formula; symmetry; theory; remark; result
triclinic C4H4Cl2; P-1, #2; GW (G0W0@HSE06); -; calculated smallest direct gap 5.959 eV
trigonal TaNbCo4; P-3m1, #164; rSCAN; doubtful: it includes the strain energy of another functional's geometry; energy of formation -0.09 eV/atom